DFT results

monoclinic NaMg₄ (space group P2₁/m, No. 11) | DFT-r2SCAN | E_form 0.0 eV atom⁻¹
orthorhombic V₂SiO₄ (space group Imma, No. 74) | r²SCAN+U | E_form -2.6 eV atom⁻¹
monoclinic Ba₂NiCoN₂ (space group C2/m, No. 12) | DFT-r2SCAN | E_form -0.5 eV atom⁻¹
tetragonal AgAu₆Zn₂Al (space group P4/mmm, No. 123) | r²SCAN+rVV10 | E_form -0.2 eV atom⁻¹